DFT results

Task: estimate the r2SCAN+U result for Cu3YO4 (No. 223).
Answer: average atomic basin volume of yttrium from Bader analysis 11.9 Å³, average atomic basin volume of copper from Bader analysis 10.7 Å³ and average atomic basin volume of oxygen from Bader analysis 11.1 Å³

Task: estimate the r2SCAN+rVV10 result for C8H16N6S2 (No. 15).
Answer: bulk modulus K 11 GPa